Simulation summary

Formula & System & Theory & Remark & Charge state at the electrode's Fermi level [e] & Number of Bader electrons that the electrode gains from the defect & Bader charge of the H atom [e] & Length of the H atom's shortest bond, to Hf [Å] \\
\hline
H on O's site in a stack of monoclinic HfO$_{2}$(010) between Mo(110) electrodes & in monoclinic HfO$_{2}$, 9.7 Å from the outermost electrode layer at interface 1, site with 3 Hf nearest neighbours, areal density 9.4×10¹³ cm⁻² & r2SCAN & one site in one model & 1 & 0.23 & -0.64 & 2.100 \\